First-principles data

| Formula | Space group | Functional | Polycrystalline shear wave velocity [km/s] | Debye temperature derived from elastic moduli [K] |
|---|---|---|---|---|
| Hf3ScZn2Al6 | R3m, no. 160 | PET-OMAD-S (machine-learned potential) | 3.331 | 428.0 |
| Cu4AuSn | C2, no. 5 | PET-OMAD-S (machine-learned potential) | 1.696 | 236.9 |
| Al9Ni4Pt2 | R3, no. 146 | MACE-MPA-0 (machine-learned potential) | 3.474 | 469.7 |
| Hg6Zn5CdSe4Te8 | Fmm2 | Stillinger-Weber (force field) | 1.590 | 172.3 |
| ZrSnSiGeO8 | I-4m2 | BLYP | 3.757 | 542.8 |
| Hf3ZrTi4Mn4Ru4 | P-43m, no. 215 | MACE-MPA-0 (machine-learned potential) | 2.836 | 378.7 |
| IrPTe | Pca21, no. 29 | PBEsol | 3.172 | 397.5 |
| Ca2TiPb3O10 | P-1, no. 2 | MACE-MPA-0+D3(BJ) (machine-learned potential) | 2.444 | 339.2 |